r2SCAN meta-GGA predicts that the point defect Ti_Nb (next to 4 Nb and 12 V) in trigonal Nb3V8Mo [P3m1, no. 156] (site fraction 1/9) has a substitution energy E_sub of 0.30 eV. HSE06 hybrid DFT predicts that Au substituting for Sb in SnSb2Te4 [R-3m] (1 in 8) has a computed maximum bandgap in the neighbourhood of the Fermi energy of 0.486 eV and a computed highest occupied to lowest unoccupied eigenvalue gap of 0.000 eV.